Computed values

PH3 adsorbed on bare IrO2(110) (coverage 0.83 per nm², intact) was studied in r2SCAN+rVV10 (remark: the thin slab distorts; at best metastable, as a reacted form is lower in r2SCAN+rVV10), where its shortest P_ads–Ir_surf bond distance equals 2.25 angstrom and its largest change in d(P–H) from the free to the adsorbed molecule equals -0.012 angstrom.